Computed values

- cubic ordered Ga₀.₇₅Al₀.₂₅P (110) (space group P4̄3m), Ga₂P₂-terminated, with GaAlP₂ beneath and, on the other side, GaAlP₂-terminated, with Ga₂P₂ beneath: DFT (r2SCAN) mean surface energy γ 0.95 J/m2, energy of the lowest unoccupied surface state below the CBM 0.46 eV, isotropic part of the mean tensile surface stress 0.6 N/m
- tetragonal AgCuHgSnS₄ (101) (space group I4̄), S-terminated, with Cu beneath and, on the other side, Hg-terminated, with S beneath: DFT (r2SCAN) mean surface energy γ 0.47 J/m2, isotropic part of the mean tensile surface stress 0.2 N/m
- tetragonal LaMgPtGe₂ (001) (space group I4̄m2), terminated by a half layer of Ge, with La beneath and, on the other side, terminated by a half layer of Ge, with MgPt beneath: DFT (r2SCAN) mean surface energy γ 1.10 J/m2, isotropic part of the mean tensile surface stress 1.3 N/m
- triclinic AsTeSe₂ (11̄0) (space group P1), terminated by a half layer of Se, with TeSe beneath and, on the other side, terminated by a half layer of Se, with Te beneath: r2SCAN+rVV10 mean surface energy γ 0.21 J/m2, isotropic part of the mean tensile surface stress 0.0 N/m